Calculated properties

According to HSE06 + Boltzmann transport with a constant mean free path, NiH (Fm-3m) (r2SCAN structure) (remark: the same calculation in r2SCAN missed its lab check) has an ordinary RH (295 K, B → 0) of -0.214 ×10⁻¹⁰ m³/C.
According to HSE06 + Boltzmann transport with a constant mean free path, CsCu4Se3 (P4/mmm) (r2SCAN structure) (remark: the same calculation in r2SCAN missed its lab check; so anisotropic that a polycrystal's value can lie far from the mean) has an initial slope dρ_H/dB of the ordinary Hall resistivity for B ∥ a at 295 K (negative if electron-like) of 9.96 ×10⁻¹⁰ m³/C, an ordinary part of the weak-field Hall coefficient at 295 K for H//c (RH < 0 if electron-like) of 8.56 ×10⁻¹⁰ m³/C and an orientationally averaged weak-field ordinary Hall coefficient at 295 K of 9.50 ×10⁻¹⁰ m³/C.
At the r2SCAN + Boltzmann transport with a constant relaxation time level, Zr5CuSb3 (No. 193) (r2SCAN structure) (remark: this method missed its lab check on Hall coefficients for a constant mean free path; so anisotropic that a polycrystal's value can lie far from the mean) shows an initial slope dρ_H/dB of the ordinary Hall resistivity for B ∥ a at 295 K (negative if electron-like) of 4.41 ×10⁻¹⁰ m³/C, an ordinary part of the weak-field Hall coefficient at 295 K for H//c (RH < 0 if electron-like) of -15.9 ×10⁻¹⁰ m³/C and an orientationally averaged weak-field ordinary Hall coefficient at 295 K of -2.35 ×10⁻¹⁰ m³/C.
At the HSE06 + Boltzmann transport with a constant mean free path level, LaNiC2 (Amm2) (r2SCAN structure, axes a < b < c) (remark: the same calculation in r2SCAN missed its lab check; a component's sign depends on the scattering that is assumed; so anisotropic that a polycrystal's value can lie far from the mean) shows an initial slope dρ_H/dB of the ordinary Hall resistivity for B ∥ a at 295 K (negative if electron-like) of 5.38 ×10⁻¹⁰ m³/C, an ordinary Hall coefficient R0 at 295 K in a weak field parallel to b (negative for electron-like carriers) of -1.68 ×10⁻¹⁰ m³/C, an ordinary part of the weak-field Hall coefficient at 295 K for H//c (RH < 0 if electron-like) of -0.499 ×10⁻¹⁰ m³/C and an orientationally averaged weak-field ordinary Hall coefficient at 295 K of 1.07 ×10⁻¹⁰ m³/C.
At the PBEsol + Boltzmann transport with electron-phonon scattering level, CrB-type zirconium monosilicide (axes c < a < b) (remark: the same calculation in r2SCAN missed its lab check on Hall coefficients for a constant mean free path) shows an initial slope dρ_H/dB of the ordinary Hall resistivity for B ∥ a at 295 K (negative if electron-like) of -10.4 ×10⁻¹⁰ m³/C, an ordinary Hall coefficient R0 at 295 K in a weak field parallel to b (negative for electron-like carriers) of 1.74 ×10⁻¹⁰ m³/C, an ordinary part of the weak-field Hall coefficient at 295 K for H//c (RH < 0 if electron-like) of -17.1 ×10⁻¹⁰ m³/C, an orientationally averaged weak-field ordinary Hall coefficient at 295 K of -8.56 ×10⁻¹⁰ m³/C and a μ_Hall (295 K, e-ph scattering only, from direction-averaged quantities) of 73 cm²/Vs.
At the r2SCAN + Boltzmann transport with a constant mean free path level, Cs (Im-3m) (r2SCAN structure) (remark: this method missed its lab check) shows an ordinary RH (295 K, B → 0) of -7.65 ×10⁻¹⁰ m³/C.
At the PBEsol + Boltzmann transport with a constant relaxation time level, dinickel boride (Ni2B) (No. 140) (r2SCAN structure) (remark: the same calculation in r2SCAN missed its lab check on Hall coefficients for a constant mean free path) shows an initial slope dρ_H/dB of the ordinary Hall resistivity for B ∥ a at 295 K (negative if electron-like) of 1.28 ×10⁻¹⁰ m³/C, an ordinary part of the weak-field Hall coefficient at 295 K for H//c (RH < 0 if electron-like) of -0.799 ×10⁻¹⁰ m³/C and an orientationally averaged weak-field ordinary Hall coefficient at 295 K of 0.585 ×10⁻¹⁰ m³/C.
At the r2SCAN + SOC + Boltzmann transport with a constant relaxation time level, dihafnium silicide (Hf2Si) (No. 140) (r2SCAN structure) (remark: the same calculation in r2SCAN missed its lab check on Hall coefficients for a constant mean free path; a component's sign depends on the scattering that is assumed; so anisotropic that a polycrystal's value can lie far from the mean) shows an initial slope dρ_H/dB of the ordinary Hall resistivity for B ∥ a at 295 K (negative if electron-like) of 1.34 ×10⁻¹⁰ m³/C, an ordinary part of the weak-field Hall coefficient at 295 K for H//c (RH < 0 if electron-like) of 24.0 ×10⁻¹⁰ m³/C and an orientationally averaged weak-field ordinary Hall coefficient at 295 K of 8.91 ×10⁻¹⁰ m³/C.
At the PBEsol + Boltzmann transport with a constant relaxation time level, Y3Cu4Sn4 (No. 71) (r2SCAN structure, axes a < b < c) (remark: the same calculation in r2SCAN missed its lab check on Hall coefficients for a constant mean free path; so anisotropic that a polycrystal's value can lie far from the mean) shows an initial slope dρ_H/dB of the ordinary Hall resistivity for B ∥ a at 295 K (negative if electron-like) of 7.17 ×10⁻¹⁰ m³/C, an ordinary Hall coefficient R0 at 295 K in a weak field parallel to b (negative for electron-like carriers) of -0.232 ×10⁻¹⁰ m³/C, an ordinary part of the weak-field Hall coefficient at 295 K for H//c (RH < 0 if electron-like) of 12.2 ×10⁻¹⁰ m³/C and an orientationally averaged weak-field ordinary Hall coefficient at 295 K of 6.40 ×10⁻¹⁰ m³/C.
At the PBEsol + Boltzmann transport with a constant mean free path level, γ-titanium monohydride (No. 131) (r2SCAN structure) (remark: the same calculation in r2SCAN missed its lab check; the lattice has imaginary phonons at 295 K in one or more functionals; a component's sign depends on the scattering that is assumed; so anisotropic that a polycrystal's value can lie far from the mean) shows an initial slope dρ_H/dB of the ordinary Hall resistivity for B ∥ a at 295 K (negative if electron-like) of -0.484 ×10⁻¹⁰ m³/C, an ordinary part of the weak-field Hall coefficient at 295 K for H//c (RH < 0 if electron-like) of -2.08 ×10⁻¹⁰ m³/C and an orientationally averaged weak-field ordinary Hall coefficient at 295 K of -1.02 ×10⁻¹⁰ m³/C.
At the r2SCAN + Boltzmann transport with a constant mean free path level, HfIrSn (P-62m) (r2SCAN structure) (remark: this method missed its lab check; so anisotropic that a polycrystal's value can lie far from the mean; numerically unsure, as it hardly conducts in one direction) shows an initial slope dρ_H/dB of the ordinary Hall resistivity for B ∥ a at 295 K (negative if electron-like) of 20.0 ×10⁻¹⁰ m³/C, an ordinary part of the weak-field Hall coefficient at 295 K for H//c (RH < 0 if electron-like) of 86.3 ×10⁻¹⁰ m³/C and an orientationally averaged weak-field ordinary Hall coefficient at 295 K of 42.1 ×10⁻¹⁰ m³/C.
According to r2SCAN + SOC + Boltzmann transport with a constant relaxation time, ScOs3B4 (No. 63) (r2SCAN structure, axes a < c < b) (remark: the same calculation in r2SCAN missed its lab check on Hall coefficients for a constant mean free path; the mean Hall coefficient's sign depends on the scattering that is assumed; so anisotropic that a polycrystal's value can lie far from the mean; numerically unsure, as it hardly conducts in one direction) has an initial slope dρ_H/dB of the ordinary Hall resistivity for B ∥ a at 295 K (negative if electron-like) of 4.83 ×10⁻¹⁰ m³/C, an ordinary Hall coefficient R0 at 295 K in a weak field parallel to b (negative for electron-like carriers) of -0.187 ×10⁻¹⁰ m³/C, an ordinary part of the weak-field Hall coefficient at 295 K for H//c (RH < 0 if electron-like) of -9.84 ×10⁻¹⁰ m³/C and an orientationally averaged weak-field ordinary Hall coefficient at 295 K of -1.73 ×10⁻¹⁰ m³/C.
At the LAK + Boltzmann transport with a constant mean free path level, Li2Ca (No. 227) (r2SCAN structure) (remark: the same calculation in r2SCAN missed its lab check) shows an ordinary RH (295 K, B → 0) of -1.38 ×10⁻¹⁰ m³/C.
At the r2SCAN + Boltzmann transport with a constant mean free path level, CaPdPb (No. 189) (r2SCAN structure) (remark: this method missed its lab check) shows an initial slope dρ_H/dB of the ordinary Hall resistivity for B ∥ a at 295 K (negative if electron-like) of 2.58 ×10⁻¹⁰ m³/C, an ordinary part of the weak-field Hall coefficient at 295 K for H//c (RH < 0 if electron-like) of 8.63 ×10⁻¹⁰ m³/C and an orientationally averaged weak-field ordinary Hall coefficient at 295 K of 4.60 ×10⁻¹⁰ m³/C.
According to HSE06 + Boltzmann transport with a constant relaxation time, Nb3Ru5B2 (No. 127) (r2SCAN structure) (remark: the same calculation in r2SCAN missed its lab check on Hall coefficients for a constant mean free path; so anisotropic that a polycrystal's value can lie far from the mean) has an initial slope dρ_H/dB of the ordinary Hall resistivity for B ∥ a at 295 K (negative if electron-like) of 0.158 ×10⁻¹⁰ m³/C, an ordinary part of the weak-field Hall coefficient at 295 K for H//c (RH < 0 if electron-like) of 81.9 ×10⁻¹⁰ m³/C and an orientationally averaged weak-field ordinary Hall coefficient at 295 K of 27.4 ×10⁻¹⁰ m³/C.
At the LAK + Boltzmann transport with a constant mean free path level, MgPd5P (No. 123) (r2SCAN structure) (remark: the same calculation in r2SCAN missed its lab check; the mean Hall coefficient's sign depends on the scattering that is assumed) shows an initial slope dρ_H/dB of the ordinary Hall resistivity for B ∥ a at 295 K (negative if electron-like) of 5.09 ×10⁻¹⁰ m³/C, an ordinary part of the weak-field Hall coefficient at 295 K for H//c (RH < 0 if electron-like) of 0.009 ×10⁻¹⁰ m³/C and an orientationally averaged weak-field ordinary Hall coefficient at 295 K of 3.40 ×10⁻¹⁰ m³/C.